Crystal  Symmetry  System  Theory  Static permittivity entered in the AMSET transport calculation  Effective polar phonon frequency in energy units [meV]
Ag3Sn4SiP6  I-42m  temperature: 900, bands: hse06, carriers: electrons, doping: 19  phonons at Γ and the response to a field (r2SCAN)  20.5  16
CdAsP  I212121  temperature: 600, bands: hse06, carriers: electrons, doping: 19  phonons at Γ and the response to a field (r2SCAN)  15.6  16
CsGaP2  P21  temperature: 900, bands: hse06, carriers: holes, doping: 19  phonons at Γ and the response to a field (r2SCAN)  9.4  18
Bi4CuSnIr7Se11  R3, no. 146  temperature: 600, bands: hse06, carriers: electrons, doping: 19  phonons at Γ and the response to a field (r2SCAN+rVV10)  28.4  12
Mg3Sb2  I-42d  temperature: 900, bands: hse06, carriers: holes, doping: 19  phonons at Γ and the response to a field (r2SCAN)  12.9  32
RuInGa2  P21/c  temperature: 300, bands: hse06, carriers: holes, doping: 19  phonons at Γ and the response to a field (r2SCAN+rVV10)  32.3  28
Ba3Bi4  Fdd2, no. 43  temperature: 300, bands: hse06, carriers: holes, doping: 19  phonons at Γ and the response to a field (r2SCAN+rVV10)  21.1  11
Nb2SiTe4  P21/c, no. 14  temperature: 600, bands: hse06, carriers: holes, doping: 19  phonons at Γ and the response to a field (r2SCAN+rVV10)  18.3  32
Se5S  C2/c, no. 15  temperature: 600, bands: hse06, carriers: electrons, doping: 19  phonons at Γ and the response to a field (r2SCAN+rVV10)  8.5  13
Ga3Te2Se  Cmcm  temperature: 900, bands: hse06, carriers: electrons, doping: 19  phonons at Γ and the response to a field (r2SCAN+rVV10)  9.7  27
Ba2YAg5S6  C2/m  -  phonons at Γ and the response to a field (r2SCAN)  14.4  28
Cu3TaTe4 (copper tantalum telluride)  Fmm2, no. 42  -  phonons at Γ and the response to a field (r2SCAN)  10.1  18